Q: What does r2SCAN give for Ru2PtBa6O12Cl2 (space group #164) (T = 300 K)?
A: The phonon frequency below which 50% of the heat is carried is 44 cm^-1 and the phonon frequency below which 90% of the heat is carried is 348 cm^-1.

Q: What does r2SCAN give for SrBa3Sb2O9 (space group #2)?
A: The vibrational free energy at 50 K is 54 meV per atom, the vibrational free energy at 100 K is 51 meV per atom, the vibrational free energy at 200 K is 36 meV per atom, the vibrational free energy at 298 K is 13 meV per atom, the vibrational free energy at 600 K is -96 meV per atom and the vibrational free energy at 1000 K is -297 meV per atom.

Q: What does r2SCAN give for IrCaF6 (space group #148) (remark: without LO-TO splitting)?
A: The highest-frequency Γ mode without LO–TO splitting is 634 cm^-1.

Q: What does r²SCAN+rVV10 give for Al2Sr3P4 (space group #58)?
A: The isochoric specific heat capacity (298 K) is 0.459 kJ/(kg K).